First-principles data

Hf2 N2 Ti1 (R3m) by r2SCAN → formation energy -1.44 eV/atom
D022 VPt3 (I4/mmm), (100) in-plane biaxial strain of +3% by MACE-MPA-0 (machine-learned potential) → energy relative to the unstrained cell 23.21 meV/atom, mean in-plane stress, positive in tension 7.578 GPa
In3GaN2SbP (Cm) by optPBE-vdW → density of states within about 0.2 eV of the Fermi level 0.132 states/eV per atom
T′-phase lanthanum cuprate, ε_biax = +2% in the (001) plane, all other strains zero by r2SCAN → computed band gap 0.00 eV